DFT results

- tetragonal Al₅CoNiRu₃ [#99], neutral nitrogen interstitial (Nᵢ), 40-atom supercell, elemental reference states: GGA-PBEsol E_form 0.9 eV
- rhombohedral Ni₃Ta(0001) surface [#166], d_slab = 6.4 Å: optB88-vdW work function 4.6 eV
- double perovskite strontium aluminum tantalate, substitutional calcium impurity at the strontium site (Ca_Sr), substituted fraction x = 1/8: r2SCAN+D3(BJ)-ATM substitution energy E_sub 0.3 eV
- orthorhombic Co₆PdRh [#38]: PBEsol+DMFT max. long-lived d moment (PM state) 0.910 μB, largest instantaneous d-shell magnetic moment 1.667 μB, effective mass enhancement 2.297